{"formula": "MnAuCuAl", "sg": "F-43m", "case": "(110) surface, 6.5 Å film", "xc": "MACE-MPA-0 (machine-learned potential)", "surface energy per unit area [J/m2]": 1.1}
{"formula": "(100) tetragonal IrCo2Pt surface", "sg": "P4/nmm", "case": "t_film = 3.7 Å", "xc": "r2SCAN meta-GGA", "remark": "doubtful: it includes the strain energy of another functional's geometry", "surface energy per unit area [J/m2]": 2.2}